Simulation summary

According to DFT-r2SCAN, Cd5ZnSe6 [P31m] has a formation energy of -0.76 eV per atom.
At the PET-MAD-S 1.6+D3(BJ) (machine-learned potential) level, ZrSnTe4 [Cmc21] shows a formation energy of -0.66 eV per atom.
According to rev-vdW-DF2, Bi at the Sb position (Bi_Sb) in Zr5Sb3As [P63/mcm] (on 1 of 12 sublattice sites) has a density of states within about 0.4 eV of the Fermi level of 0.579 states/eV per atom.
At the PBEsol+DMFT level, Cl at the S position (Cl_S) (site 1 of 3) in PdNb2S6 [C2/m] (doped with 16.7% chlorine) shows a largest lasting moment of a d shell in the paramagnet of 0.185 μB and a largest instantaneous moment of a d shell of 1.659 μB.
According to SevenNet-0 (machine-learned potential), a neutral Sr vacancy in SrLa2InN [P4/mmm] (30-atom cell, from the pure elements) has a formation energy of 1.26 eV.
At the DFT-r2SCAN level, a (100) slab of BaInP [Pnma] (t_film = 15.2 Å) shows a mean distance to the nearest neighbour of 2.738 Å, a distance between the film's outermost nuclei of 13.62 Å and a shortest distance between two atoms of 2.478 Å.
At the optB88-vdW level, a (110) film of MnRhTe (about 11 Å thick (on the ordered crystal's own axes)) shows a net magnetic moment of 1.34 μB per atom.
When HfB2 (P6/mmm) is measured, the work function is 3.85 eV. According to r2SCAN+SOC, a (10-11) slab of AlB2-type HfB2 (t_film = 10.6 Å) has a work function of 4.28 eV.